Calculated properties

[PET-OMat-S (machine-learned potential)] NbW3Mo2 in P4/mmm, V substituting for W (next to 8 W), 1 in 12: energy of substitution = -0.3 eV
[PBEsol] ScNa2SbS4 in P2/m, #10: VRH shear modulus G = 31.92 GPa, aggregate Young's modulus Y (VRH) = 79.21 GPa, max. Γ phonon freq. (computed cell) = 297.6 cm-1, νH = 0.241, longitudinal wave velocity of the polycrystalline aggregate = 5.274 km s⁻¹, shear sound speed (polycrystalline) = 3.081 km s⁻¹
[N12] CuRuCaSi2 in I-4m2, #119, (100)-oriented surface, t_film = 6.0 Å: near-Fermi-level density of states (DOS, window half-width ≈ 0.2 eV) = 0.516 states/eV per atom
[vdW-DF2] LaLi3As2 in P-3m1, #164, (10-10)-oriented surface, t_film = 18.7 Å: theoretical band-gap energy = 0.4 eV
[r²SCAN] In4AgAu in P4/mmm, #123: a-axis length = 4.666 angstrom, c-axis lattice parameter = 6.569 angstrom, density ρ = 8.873 g/cm^3, mean NN distance = 2.852 angstrom, minimum interatomic distance = 2.852 angstrom
[r2SCAN+D3(BJ)] Sn2VSe6 in R-3, #148, 2D slab, 1 layer thick (remark: not the ground state; doubtful: the cells may differ in a second way, such as a distortion that only some of them made, so their differences needn't come from the stated change): cleavage energy Ecl = 0.4 J/m²
[r²SCAN] K4Na2AsBi in P-6m2, #187, substitutional sulfur impurity at the arsenic site (SAs), 1 in every 4 substituted: a-axis length = 5.540 angstrom, c-axis lattice parameter = 10.86 angstrom, ⟨d⟩ from the doped site to its 11 NNs = 3.528 angstrom, relative variation of the volume per atom = 0.606 %
[r²SCAN] Al6CuNiPt2 in Cm, #8: a-axis length = 12.36 angstrom, length of lattice vector b = 4.155 angstrom, c-axis lattice parameter = 7.226 angstrom, density ρ = 7.415 g/cm^3, mean NN distance = 2.466 angstrom, β (conventional cell) = 125.5 degrees
[HSE06] Ni2MgCa2 in Immm, #71, (100)-oriented surface, t_film = 8.3 Å (remark: doubtful: it includes the strain energy of another functional's geometry): E_surf = 0.9 J/m²
[HSEsol] PdSrSi3 in I4mm, #107, (100)-oriented surface, t_film = 10.7 Å (remark: doubtful): near-Fermi-level density of states (DOS, window half-width ≈ 0.2 eV) = 0.296 states/eV per atom
[HSE06] InZnCa in Pnma, #62, substitutional silicon impurity at the indium site (SiIn), 1 in every 8 substituted: near-Fermi-level density of states (DOS, window half-width ≈ 0.4 eV) = 0.333 states/eV per atom
[PBEsol] Cr3TiTa2P3 in Amm2, #38: B0 = 251 GPa
[PBEsol] SnPb4S2Se3 in R-3m, #166: cell volume per atom = 27 Å³/atom
[r²SCAN] Al2B4PAs5 in Cm, #8, neutral arsenic vacancy (VAs) (site 4 of 5), 36-atom supercell (remark: doubtful: the result may have an error that comes from the set-up or the analysis): average outward breathing displacement of the defect's nearest neighbours = 0.259 angstrom
[LMBJ] ZnAgPS3O in P1, #1: average electron effective mass = 1.22 m_e
[PBEsol] W3ZrHf2C6 in C2/m, #12, neutral tungsten vacancy (VW) (site 2 of 2), 24-atom cell, chemical potentials of the pure elements: formation enthalpy = 4.3 eV
[PBEsol] Ti2CN in P3m1, Hf substituting for Ti (site 6 of 6), 1 in 24: near-Fermi-level density of states (DOS, window half-width ≈ 0.4 eV) = 0.305 states/eV per atom
[r2SCAN+D3(BJ)] ScMg4Ca3 in P4/mmm, #123, (110)-oriented surface, t_film = 8.0 Å: E_surf = 0.8 J/m²
[r2SCAN+D3(BJ)] Ba2Lu2O5 in Ima2, neutral Ba vacancy, 36-atom cell: theoretical widest gap in the density of states around EF = 3.119 eV, theoretical HOMO-LUMO gap = 0.000 eV
[r²SCAN] GaIn4PSb4 in Cm, #8, (010)-oriented surface, t_film = 6.7 Å: E_surf = 0.5 J/m²
[LDA] BaPbHf2O6 in Amm2, neutral O vacancy (2-fold site), 30-atom cell, from the pure elements (remark: doubtful: it includes the strain energy of another functional's geometry): formation enthalpy = 5.9 eV
[HSEsol] PtTeSe2S2 in P1, #1 (remark: doubtful): theoretical band-gap energy = 0.4 eV
[r2SCAN+rVV10] Ag3CuAl3 in I4mm, (110) surface, 4.2 Å film: WF = 4.3 eV
[LDA] Ni2TiZrGe4 in P4mm, #99, substitutional arsenic impurity at the germanium site (AsGe) (site 1 of 3), 1 in every 16 substituted: near-Fermi-level density of states (DOS, window half-width ≈ 0.4 eV) = 0.685 states/eV per atom
[r2SCAN+D3(BJ)-ATM] Cs3KCl4 in Cmmm, neutral Cs-on-K antisite, 32-atom cell: theoretical widest gap in the density of states around EF = 5.490 eV, theoretical HOMO-LUMO gap = 5.490 eV
[PBEsol] SnGe2Si9 in Cm (remark: doubtful: it relaxed to a cell whose proportions differ from the given one's by over 8%): theoretical widest gap in the density of states around EF = 0.220 eV, theoretical HOMO-LUMO gap = 0.220 eV
[PBEsol] GaAl2N3 in Cc, (010) surface, 14.1 Å film: conduction band minimum below the vacuum level = 3.4 eV
[r2SCAN+D3(BJ)-ATM] AlGaIn6N8 in Cm, #8, neutral indium vacancy (VIn) (site 4 of 6), 32-atom cell, chemical potentials of the pure elements (remark: doubtful: it includes the strain energy of another functional's geometry): formation enthalpy = 6.4 eV
[PBEsol] Pt2Ti2Se7Te in Pm, #6, neutral selenium vacancy (VSe) (site 6 of 7), 24-atom supercell: near-Fermi-level density of states (DOS, window half-width ≈ 0.4 eV) = 0.451 states/eV per atom
[HSE06] ZnCa4O5 in I4, #79, (100)-oriented surface, t_film = 11.0 Å: E_surf = 0.9 J/m²
[r2SCAN+rVV10] Sn2AgScSe4 in P2/m, #10, substitutional manganese impurity at the silver site (MnAg), 1 in every 4 substituted (remark: doubtful: the moment doesn't fit the electron count, so bands are partly filled on this k-mesh): M_tot per cell = 5.037 μ_B, largest atomic spin magnetic moment = 4.509 μ_B
[HSE06] AlIn2Sc3N6 in Pmm2, #25, neutral aluminum on the indium site (AlIn) (site 2 of 2), 48-atom supercell: theoretical widest gap in the density of states around EF = 2.470 eV, theoretical HOMO-LUMO gap = 2.470 eV